Simulation summary

Ag2HgGeS4 (Pc) was studied in r²SCAN, without spin-orbit coupling, over all directions, where its electron effective mass equals 0.15 m_e. Within r²SCAN, without spin-orbit coupling, over all directions, ZnBe2S3 (Cc, No. 9) is found to have an electron effective mass of 0.40 m_e. Within HSE06 with spin-orbit coupling where it matters, over all directions, Ga2SiO5 (Pnma) (carriers: electrons) is found to have an electron effective mass of 0.37 m_e. Mg2ZnBeTe4 (I-4, No. 82) was studied in r²SCAN+rVV10, without spin-orbit coupling, over all directions, where its electron effective mass equals 0.41 m_e. Within r²SCAN, without spin-orbit coupling, over all directions, AgGaSi3H2Br3 (P-1, No. 2) is found to have an electron effective mass of 0.39 m_e. Within r²SCAN, without spin-orbit coupling, over all directions, yttrium oxyorthogermanate (Y2GeO5) (C2/c, No. 15) is found to have an electron effective mass of 0.49 m_e. ZnScGaO4 (P2/m) was studied in HSE06 with spin-orbit coupling where it matters, over all directions, where its electron effective mass equals 0.37 m_e. Si9O17 (P31) was studied in r²SCAN, without spin-orbit coupling, over all directions, where its electron effective mass equals 2.81 m_e. Within HSE06 with spin-orbit coupling where it matters, over all directions, MnFeSnSb2(PO4)6 (R3, No. 146) (carriers: electrons) (remark: without spin-orbit coupling) is found to have an electron effective mass of 0.63 m_e. GaAl3N4 (Cm, No. 8) was studied in r²SCAN+rVV10, where its electron effective mass equals 0.29 m_e. Within r²SCAN, Ga(NH2)F2 (P2_12_12_1, No. 19) is found to have an electron effective mass of 0.49 m_e. Within r²SCAN, BaLa2O4 (Pnma, No. 62) is found to have an electron effective mass of 0.89 m_e. Within r²SCAN, Bi2MgO4 (P4_2/mbc, No. 135) is found to have an electron effective mass of 1.31 m_e. RbBa3Hf3O8F3 (P4/nmm) was studied in r²SCAN+rVV10, where its electron effective mass equals 0.56 m_e. CsIrAs2Se6 (C2/m, No. 12) was studied in r²SCAN, over all directions, where its electron effective mass equals 0.34 m_e. CdAl2Te4 (Pmn21) (carriers: electrons) was studied in HSE06 with spin-orbit coupling where it matters, over all directions, where its electron effective mass equals 0.31 m_e.